Computed values

Q: What does r²SCAN ΔSCF on r²SCAN+rVV10 geometries give for a surface S atom (bonded to 3 Zn, and to Zn of the adsorbate; 2.0 Å below the adsorbate-free surface's top heavy atom) beside the adsorbed product of the step S-H* + ZnEt2 → S-ZnEt* + C2H6 on sphalerite-type ZnS(110) with one H2S for each top-layer Zn, one third of them dissociated into SH and H (coverage 0.82 × 10¹⁴ cm⁻²) (remark: its lab check passed, but had no case like this; the surface is metastable, as it has a lower form; the product may have lower forms)?
A: The S 2p3/2 BE (vs. E_vac of the adsorbate-free surface, one-point calibration to experiment) is 166.35 eV, the S 2p3/2 binding energy shift relative to the substrate peak is -0.02 eV, the initial-state contribution to the substrate-referenced sulfur 2p3/2 binding-energy shift is -0.15 eV and the S 2p3/2 core-level shift from the substrate line (final-state part only) is 0.13 eV.

Task: estimate the r²SCAN ΔSCF on r²SCAN+rVV10 geometries result for an S atom (in Cl2OS; bonded to O and 2 Cl, and to C of the surface) of reacted SOCl2 (turned into CH3Cl2OS (with CH3 from the slab, on Si)) on (101) surface of α-cristobalite SiO2 bearing 2.4 trimethylsiloxy and 2.4 OH groups per square nanometer (coverage 0.61 × 10¹⁴ cm⁻²) (remark: its lab check passed, but had no case like this; one of several forms of this termination; other products may be lower; less sure, as electrons probably drifted into a level that the hole pulls down).
Answer: S 2p3/2 BE (vs. E_vac of the adsorbate-free surface, one-point calibration to experiment) 171.70 eV